Computed values

formula, symmetry, system, functional, remark, substitution energy [eV]
AgRhCa2N, P4/mmm, "Sr(Ca), substituted fraction x = 1/12", r2SCAN+D3(BJ)-ATM, -, 0.3
Bi3Y8SbTe4, R-3m, "S(Te) (site 1 of 2), substituted fraction x = 1/8", LDA, doubtful: it includes the strain energy of another functional's geometry, -0.9
suredaite (SnPbS3), -, "Al(Sn), substituted fraction x = 1/8", rVV10, -, -0.8
K2NiF4-type distrontium ruthenate, -, "Sc(Sr), substituted fraction x = 1/10", vdW-DF3-opt1, doubtful: it includes the strain energy of another functional's geometry, -0.4
Ni7Ti4Ge6, Im-3m, "Zn(Ni) (6-fold site), substituted fraction x = 1/14", HSE06, doubtful: it includes the strain energy of another functional's geometry, 1.8
MgY2, P4/mmm, "La substituting for Y (13-fold site), 1 in 16", r2SCAN, -, 0.0
TiWTa4C6, P3m1, "Nb(Ta) (site 2 of 4), substituted fraction x = 1/16", r2SCAN+SOC, doubtful: it includes the strain energy of another functional's geometry, -0.1
RuB (ruthenium monoboride), P-6m2, "Pb(Ru), substituted fraction x = 1/18", PBEsol, -, 6.2